| Compound | Space group | Case | Theory | Density of states within about 0.2 eV of the Fermi energy [states/eV per atom] |
|---|---|---|---|---|
| (110)-oriented ScIrCoGa surface | F-43m | 8.6 Å film | BEEF-vdW | 0.692 |